Simulation summary

| Compound | Case | Theory | Remark | Result |
|---|---|---|---|---|
| Mo vacancy near the interface of amorphous SiO2 on monolayer MoS2 | in monolayer MoS2, 3.1 Å from interface 1, coordinated by 6 S | HSE06+D3(BJ) | one site in one model; this method missed its lab check | Fermi-contact term A_iso for Mo-95, atom of highest spin density, q = +1 15.4 MHz |
| near-interface S vacancy complexed with 2 F atoms at a-HfO2/monolayer MoS2 | 1.5 Å from interface 1, on the MoS2 monolayer side | HSE06+D3(BJ) | one site in one model; this method missed its lab check | Fermi-contact term A_iso for Mo-95, atom of highest spin density, q = -3 47.3 MHz |